| formula | theory | remark | binding energy of the free neutral atom to the sheet (positive if bound) [eV] |
|---|---|---|---|
| freestanding buckled arsenene monolayer with one adsorbed Ni atom | rev-vdW-DF2 | not checked against measurements | 3.66 |
| Si adsorbed on a freestanding phosphorene monolayer | rev-vdW-DF2 | not checked against measurements | 2.98 |
| Cl adatom on a freestanding SnO monolayer | r²SCAN+rVV10 | not checked against measurements | 2.10 |
| fluorine adatom defect on an unsupported 2H-MoS2 monolayer with 2% in-plane biaxial tensile strain | r²SCAN+rVV10 | not checked against measurements | 1.42 |